crystal, symmetry, theory, remark, result
LaCu6Au6, Immm, r²SCAN, -, electric field gradient Vzz at La 2.05 ×10²¹ V/m²; η of the EFG at La 0.48; abs(CQ) for La 10.2 MHz; highest NQR transition frequency for La 2.13 MHz
weberite-type Sm3TaO7, No. 20, r2SCAN shifted to the HSE06 gap, -, "na(589 nm) 2.06; nb(589 nm) 2.07; n (E ∥ c, λ = 589 nm) 2.01"
CaAg10Zn2 intermetallic, No. 69, r²SCAN, -, stiffness matrix element C11 138 GPa; stiffness matrix element C12 67.1 GPa; stiffness matrix element C13 60.6 GPa; stiffness matrix element C22 119 GPa; stiffness matrix element C23 85.0 GPa; stiffness matrix element C33 120 GPa
KSrPrBr6, P-31c, HSE06, 4f levels left out, calculated minimum vertical gap between the valence and conduction bands 5.46 eV
CaLa3Zn2 intermetallic, No. 123, r²SCAN, -, magnetic moment per atom 0.04 μB per atom
LiBr7, P-1, r2SCAN+rVV10, -, stiffness matrix element C24 0.4 GPa; stiffness matrix element C25 1.0 GPa; stiffness matrix element C26 -0.4 GPa; stiffness matrix element C34 -2.2 GPa; stiffness matrix element C35 -1.9 GPa; stiffness matrix element C36 -2.5 GPa
copper gallium chloride (Cu2GaCl6), No. 12, r2SCAN+U+rVV10, -, electric field gradient Vzz at Ga 2.91 ×10²¹ V/m²; η of the EFG at Ga 0.14; abs(CQ) for Ga 12.0 MHz; highest NQR transition frequency for Ga 6.03 MHz
Ag6InGa intermetallic, No. 148, r²SCAN, -, mean Ag Bader volume 18.5 Å3; mean In Bader volume 19.2 Å3; mean Ga Bader volume 16.9 Å3